Calculated properties

NbN (P-6m2), Au on N's site; r²SCAN (remark: not checked against measurements); solution energy of Au relative to bulk Au and N2: 11.16 eV
hafnon (hafnium(IV) silicate), Si_Hf-Si_Hf, net charge -2 e; r²SCAN (remark: such values missed their lab check, which had only other elements); initial-state ΔBE(Hf 4f) vs. defect-free crystal (single atom at r = 5.2 Å from defect center): -1.19 eV
α-cristobalite SiO2(101) with 4.9 single silanols per nm², band of the Si-O stretch of OH bonded to Hf and Si (one mode per cell) at the reacting site before the step O-HfI3* + H → O-HfI2* + HI (earlier: HfI4 binds at O-H and loses I as HI), 1.6 nm² cell; GGA-PBEsol; mean bond distance of the stretching bonds: 1.689 Å
gas-phase dissociation Cr(CO)5(SMe2) → Cr(CO)4(SMe2) + CO; PBE0-D3(BJ)//ωB97X-D3(BJ) (remark: not checked against measurements); bond dissociation energy D_0: 1.68 eV